Computed values

1. tetragonal CeAgSb2 [P4/nmm]: r2SCAN (remark: doubtful: it includes the strain energy of another functional's geometry) formation enthalpy -0.74 eV atom⁻¹
2. hexagonal InHfN2F [P-6m2]: PBE formation enthalpy -0.83 eV atom⁻¹
3. monoclinic Ti4CoNi3Si4 [Pm]: r²SCAN+rVV10 (remark: doubtful: it includes the strain energy of another functional's geometry) formation enthalpy -0.86 eV atom⁻¹
4. monoclinic Mg2CdCaTe4 [Cm]: r2SCAN formation enthalpy -1.05 eV atom⁻¹
5. tetragonal BaPbGe2O6 [P4/mmm]: r²SCAN+rVV10 formation enthalpy -1.98 eV atom⁻¹
6. hexagonal WMoO6 [P6/mmm]: LDA formation enthalpy -2.35 eV atom⁻¹
7. tetragonal CoAl2 [I4/mmm]: AM05 formation enthalpy -0.31 eV atom⁻¹
8. hexagonal BaGa5 [P6/mmm]: PBE formation enthalpy -0.30 eV atom⁻¹
9. tetragonal KLaTa2O6 [P4/mmm]: PBE formation enthalpy -2.76 eV atom⁻¹
10. cubic TiPdAgAl [F-43m]: PBEsol formation enthalpy -0.34 eV atom⁻¹
11. orthorhombic TiNbSi4 [Amm2]: PBEsol formation enthalpy -0.59 eV atom⁻¹
12. rock-salt TaC [Fm-3m]: r2SCAN formation enthalpy -0.73 eV atom⁻¹ [measured: formation enthalpy -144.7 kJ/mol (298 K)]
13. tetragonal Th2Ge [I4/mcm]: optB88-vdW (remark: doubtful: it includes the strain energy of another functional's geometry) formation enthalpy -0.59 eV atom⁻¹
14. orthorhombic ZrHf3Si4 [Pmm2]: PET-OMat-S (machine-learned potential) formation enthalpy -0.49 eV atom⁻¹
15. orthorhombic Ta2O5 [Cmmm]: r2SCAN (remark: doubtful: it includes the strain energy of another functional's geometry) formation enthalpy -3.09 eV atom⁻¹ [measured: Ta2O5 (β): formation enthalpy -489 kcal/mol (powder, 298.15 K, combustion bomb calorimetry)]
16. tetragonal Ag2SnPbI6 [P4/m]: PBE formation enthalpy -0.26 eV atom⁻¹